DFT results

compound, method, remark, Allen-Feldman thermal conductivity (600 K) [W/(m K)]
"arsenic-selenium-sulfur glass (8 at.% As, 87 at.% Se and 5 at.% S)", r2SCAN+rVV10, a learned potential made the glass; this method failed its lab check; its conductivities tend to be low, 0.136
SiN0.111 glass (2.528 g/cm3), r2SCAN+rVV10, a learned potential made the glass; this method failed its lab check; its conductivities tend to be low, 0.826